VB3 (space group R-3m), on the lattice of WB3; r2SCAN+SOC; computed band gap E_g 0.00 eV
Cd3Se4Zn (space group P3m1), cell parameters taken from Cd3ZnS4; evGW0@r2SCAN; computed band gap E_g 2.06 eV
CNbTa (space group P31m); r2SCAN+SOC; computed band gap E_g 0.00 eV
Br6IrLiRb2 (space group P-3m1); r2SCAN+SOC; computed band gap E_g 1.81 eV
Ag2BeSe4Sn (space group I-42m); DFT (r2SCAN); computed band gap E_g 0.18 eV
AcNaSe2Sr2Te2 (space group P2/m), [010] axis strained uniaxially by +3%; DFT (PBEsol); computed band gap E_g 1.15 eV
C5P4 (space group R3c); HSE06+D3(BJ); computed band gap E_g 3.44 eV
N2STi2 (space group I4/mmm); hybrid DFT (HSE06); computed band gap E_g 1.15 eV
BeCd3O4 (space group I-42m), cell parameters taken from BeZn3O4; r2SCAN+D3(BJ); computed band gap E_g 0.84 eV
CoNi2Pt (space group P4/mmm); PBEsol+DMFT; computed band gap E_g 0.00 eV
N2O2Pt (space group R-3m), under 1 GPa; HSE06+D3; computed band gap E_g 3.38 eV
AsGa3PSb (space group C222); CAM-B3LYP; computed band gap E_g 3.27 eV
Br5FPtTl2 (space group I4mm); hybrid DFT (HSE06); computed band gap E_g 2.29 eV
Cd5SSe3Te (space group R3m), [11-20] axis strained uniaxially by -2.4%; DFT (r2SCAN); computed band gap E_g 0.26 eV
BaMgAu2Zn (space group I-4m2); optB86b-vdW; computed band gap E_g 0.00 eV
CaPtSe6 (space group P-1); hybrid DFT (HSE06); computed band gap E_g 0.92 eV
Br3IPd2Se2 (space group Pm); hybrid DFT (HSE06); computed band gap E_g 0.30 eV
C2CuLiV4 (space group P-6m2), cell parameters taken from V4AuCuC2; HISS; computed band gap E_g 0.00 eV
MgTiRhGa (space group F-43m); hybrid DFT (HSE06); computed band gap E_g 1.16 eV
K2HgSnSe4 (space group I-42m); hybrid DFT (HSE06); computed band gap E_g 2.43 eV; vs measured: K2HgSnSe4 (tetragonal): band gap = 2.01 eV
Al2AsP (space group R3m); RS-DDH; computed band gap E_g 2.04 eV
Ca2PtPd (space group Fm-3m); DFT (LDA); computed band gap E_g 0.00 eV
B19 AuCd (space group Pmma); DFT (LDA); computed band gap E_g 0.00 eV
AuTa2Zn (space group P4/mmm); HSEsol; computed band gap E_g 0.00 eV
AsCsLi4NaP (space group Pmm2); DD-RSH-CAM; computed band gap E_g 1.28 eV
ThCdNAs (space group R-3m), -1.5% uniaxial strain along [11-20]; hybrid DFT (HSE06); computed band gap E_g 0.95 eV
antiperovskite AlCLu3 (space group Pm-3m); HISS; computed band gap E_g 0.00 eV
HCoO2 (space group Cmc21); RS-DDH; computed band gap E_g 2.80 eV
AuLaSe2 (space group Pnnm); GW (G₀W₀@r2SCAN); computed band gap E_g 2.27 eV
AgAuBaF6 (space group C2), shear strain of +4.5% between the [001] and [010] directions; r2SCAN+D3(BJ)-ATM; computed band gap E_g 0.69 eV
Au2BaS2Se2Sn (space group C2); B1WC; computed band gap E_g 1.58 eV
Si2Te5 (space group C2/m); hybrid DFT (HSE06); computed band gap E_g 0.00 eV